Calculated properties

[DFT (r2SCAN)] KAgSiO3 [C2/c], (001) surface, 7.5 Å film: E_surf = 0.25 J m-2
[MACE-MPA-0 (machine-learned potential)] Li3GaIn2O6 [C2/m]: enthalpy of formation = -1.91 eV per atom
[PET-OMat-S (machine-learned potential)] Rh2Co2NiPtAl6 [Imm2]: Hill-averaged shear modulus G_H = 44.84 GPa, polycrystalline Young's modulus (Hill) = 123.8 GPa, maximum phonon frequency at Γ (simulation cell) = 360.2 cm⁻¹, mixing energy relative to RhCoNiAl3 and RhCoPtAl3 in the Immm structure = 5.316 meV atom⁻¹, Poisson's ratio from the Hill-averaged bulk and shear moduli = 0.381, longitudinal wave velocity of the polycrystalline aggregate = 5.428 km s⁻¹
[DFT (PBEsol)] Mn2Fe2Co [Cm], (010) surface, 3.6 Å film (remark: doubtful): E_surf = 3.21 J m-2